Calculated properties

* rhombohedral Rb6CaI8 [R-3, #148]: r²SCAN+rVV10 root-mean-square displacement of Rb along one axis at 0 K 0.059 Å, root-mean-square displacement of Ca along one axis at 0 K 0.058 Å, root-mean-square displacement of I along one axis at 0 K 0.052 Å
* zero-dimensional perovskite Cs4PbBr6 [R-3c]: r²SCAN and r²SCAN+rVV10 static ε_r 7.1